{"compound": "GaSbTeO6", "space_group": "P312", "method": "MACE-MPA-0 (machine-learned potential)", "heat of formation [eV/atom]": -1.28}
{"compound": "BaCa₂MgO₈Si₂", "space_group": "P3̄, No. 147", "method": "HSE06", "heat of formation [eV/atom]": -3.10}